Simulation summary

Q: What does r²SCAN give for scheelite-type BaMoO4?
A: The mean electron effective mass is 3.26 electron masses.

Task: estimate the r²SCAN+D4 result for FeOCl-type TiNBr.
Answer: mean electron effective mass 0.42 electron masses

Task: estimate the r²SCAN result for KGaO2 in R-3m, No. 166.
Answer: mean electron effective mass 0.35 electron masses

Q: What does r²SCAN give for ZrGeO4 in I41/a?
A: The mean electron effective mass is 1.23 electron masses.